ordered Ta₀.₅Nb₀.₅Bi (space group No. 44) by PBE (remark: without LO-TO splitting) → highest Γ-point phonon frequency 203 1/cm
ordered W₀.₅Mo₀.₅S₀.₇₅Te₁.₂₅ (space group No. 6), -0.75% uniaxial deformation along [100] by r2SCAN+D3(BJ) → electron effective mass m* 0.68 mₑ
copper (Cu) (space group No. 225) by PBEsol → DOS at the Fermi level 0.312 states/eV per atom, average Fermi velocity 10.70 10⁵ m/s
ordered MgSe₀.₇₅Te₀.₂₅ (space group No. 156), +0.8% uniaxial deformation along [11̄00] by PBEsol → average strain perpendicular to the loading direction -0.291 %
Cd2HgZnS4 (space group P3m1) by PBE → bulk modulus B_0 55 GPa
intermetallic AgCuAl (space group No. 156) by PBE → DOS near E_F (about ±0.2 eV) 0.312 states/eV per atom, average Fermi velocity 9.353 10⁵ m/s
θ-TaN (space group P-6m2), +1% biaxial strain in the (0001) plane, other dimensions held by PBEsol → frequency of the lowest Γ-point optical mode (negative values denote imaginary frequencies) 516.5 1/cm
gallium aluminum arsenide (GaAl₅As₆) (space group No. 8), +1% uniaxial deformation along [100] by GFN1-xTB (tight binding) → strain energy 0.535 meV/atom, tension-positive uniaxial stress 0.783 GPa